Computed values

Crystal; Symmetry; System; Method; Remark; Result
La3PdCu3; Imm2, orthorhombic; Va(Cu)× defect (next to 2 Cu), 35-atom supercell; vdW-DF3-opt2; -; density of states within about 0.4 eV of the Fermi energy 0.873 states/eV per atom
MgMo2Si2; P4/mbm, tetragonal; Ti(Mo) defect, site fraction 1/12; r²SCAN+SOC; -; ΔE_sub -0.45 eV
Pd2Ni2AsP; P4mm, tetragonal; -; PBEsol+DMFT; -; "maximum long-time d-shell magnetic moment in the paramagnetic phase 0.049 Bohr magnetons; maximum instantaneous local moment of a d shell 0.989 Bohr magnetons; m*/m_band 1.160"
chalcopyrite ZnGeAs2; -; Fe(Ge) defect, site fraction 1/8; TM; doubtful: it includes the strain energy of another functional's geometry; ΔE_sub 1.61 eV
Y6CuSe3S2; C2/m, monoclinic; C(S) defect, site fraction 1/8; GGA-PBEsol; -; density of states within about 0.4 eV of the Fermi energy 0.424 states/eV per atom
Rb2MgZn2Se4; C2/m, monoclinic; (010) face, 6.0 Å thick layer; HSE; -; EA 2.61 eV
NiAl2O4; I41/amd, tetragonal; P(Al) defect, site fraction 1/8; r²SCAN; -; "density of states within about 0.4 eV of the Fermi energy 0.192 states/eV per atom; spin polarization near the Fermi level -99.99 %; total magnetization of the cell 6 Bohr magnetons; largest atomic spin magnetic moment 1.390 Bohr magnetons"
SrCaSnPbTe4; P2/m, monoclinic; -; GGA-PBEsol; -; SrCaSn2Te4–SrCaPb2Te4 mixing energy (P2/m endmembers as reference) -2.672 meV atom⁻¹